## chalcopyrite AlGaP₂
mBEEF results
formation energy from the elements: -0.62 eV per atom

## D03 GaFe₃
SevenNet-l3i5 (machine-learned potential) results
formation energy from the elements: -0.17 eV per atom

## AlY2Sc (P4/mmm)
MS-B86bl results
formation energy from the elements: -0.18 eV per atom

## VLiTe₂ (#194)
LAK results
formation energy from the elements: -0.46 eV per atom

## AlNaGe (#216)
GGA-PBEsol results
formation energy from the elements: -0.03 eV per atom

## TiSSe (#62)
HSE results
formation energy from the elements: -1.27 eV per atom

## Pd5Zn (Cmmm)
r²SCAN results
formation energy from the elements: -0.25 eV per atom

## ZnSiN₂ (#160)
rev-vdW-DF2 results
formation energy from the elements: -0.62 eV per atom

## GaInSc₄N₆ (#12)
GGA-PBEsol results
formation energy from the elements: -1.32 eV per atom

## AlIn₅Sb₆ (#156)
HSE results
formation energy from the elements: -0.22 eV per atom

## Ba3Ca2SnS6 (C2)
LDA results
remark: doubtful: it includes the strain energy of another functional's geometry
formation energy from the elements: -1.90 eV per atom

## Cu₃Nb (#221)
SevenNet-0 (machine-learned potential) results
formation energy from the elements: 0.15 eV per atom